Simulation summary

La2Pd6BSn (space group C2/m), neutral Kr interstitial, 30-atom cell, from the pure elements by DFT-PBEsol → E_form 3.8 eV
tetragonal InAg2Au (space group #139), neutral missing Ag atom, 36-atom cell, from the pure elements by DFT-HSE06 (remark: doubtful: it includes the strain energy of another functional's geometry) → E_form 0.5 eV
V2MoFe (space group P4/mmm), neutral V vacancy, 32-atom cell, from the pure elements by PET-MAD-S 1.6 (machine-learned potential) → E_form 3.5 eV
Mg4La2RhAg (space group Amm2), neutral La vacancy (17-fold site), 32-atom cell, from the pure elements by DFT-HSE06 (remark: doubtful: it includes the strain energy of another functional's geometry) → E_form 2.9 eV